With HSE06, we obtain for CoPSe (space group P2_1/c) (+2.4% biaxial strain in the (100) plane, other dimensions held) a nearest-neighbor distance averaged over all atoms of 2.261 Å, a minimum distance from Co to its nearest neighbors of 2.227 Å and a first-shell Co bond distance (max.) of 2.437 Å. With G0W0+BSE, we obtain for coesite (SiO2) (space group C2/c) (+1.6% biaxial strain in the (010) plane, other dimensions held) a n at 589 nm including e–h interaction of 1.594. When unstrained SiO2 (coesite, monoclinic, C2/c) is measured, the refractive index is 1.599 (at 589 nm). With r2SCAN+D3(BJ), we obtain for AlPSe (space group P2_1/m) a volume of 25.0 Å3/atom. With HISS, we obtain for CdPd7 (space group Fm-3m) (+2.4% biaxial strain in the (110) plane) a density of electronic states g(E) within roughly 0.2 eV on either side of the Fermi level of 0.814 states/eV per atom, an elastic strain energy of 7.649 meV per atom and a mean in-plane stress σ_∥ (positive = tensile) of 3.426 GPa.